First-principles data

According to r2SCAN meta-GGA, a (112̄0) thin film of HfMgAs₂ (~8 Å thick, indexed on the ordered crystal's axes, outermost As replaced by P) has an electron affinity of 4.02 eV. At the r2SCAN meta-GGA level, the (110) face of Ca₈Sr₄Ba (space group C2/m, no. 12) (15.5 Å thick film) shows a work function of 2.67 eV. According to HSE06 hybrid DFT, the (100) face of CoMgGe (space group P4/nmm, no. 129) (13.4 Å thick film) has a density of states within about 0.2 eV of the Fermi level of 0.481 states/eV per atom. At the HSE06 hybrid DFT level, CuBSTe (space group I212121) shows a bulk modulus of 82 GPa.